DFT results

We ran LDA on the (001) surface of NiSeS (space group P213) (5.7 Å film) and found that its computed band gap is 0.00 eV.
When La₂Au₄GaGe₃ (lanthanum gold gallium germanide) (space group C222, #21) is calculated with EV93, the density of states within about 0.4 eV of the Fermi level is 0.370 states/eV per atom.